First-principles data

At the r2SCAN+U level, the actinium magnesium plutonium oxide AcMgPuO₆ in P312 shows an avg. Bader charge (Mg) of 1.76 e, an avg. Bader charge (Ac) of 2.41 e, an avg. Bader charge (Pu) of 2.75 e and an avg. Bader charge (O) of -1.16 e.

At the r2SCAN meta-GGA level, Er(SeO3)Cl in Pnma shows an avg. Bader charge (Er) of 2.26 e, an avg. Bader charge (Se) of 2.14 e, an avg. Bader charge (Cl) of -0.76 e and an avg. Bader charge (O) of -1.21 e.

According to r2SCAN+rVV10, Rb2MnSnS4 in I-4 has an avg. Bader charge (Rb) of 0.82 e, an avg. Bader charge (Mn) of 1.21 e, an avg. Bader charge (Sn) of 1.56 e and an avg. Bader charge (S) of -1.11 e.

According to r2SCAN meta-GGA, the silver ruthenium fluoride Ag₃RuF₈ in C222 has an avg. Bader charge (Ag) of 0.90 e, an avg. Bader charge (Ru) of 2.33 e and an avg. Bader charge (F) of -0.63 e.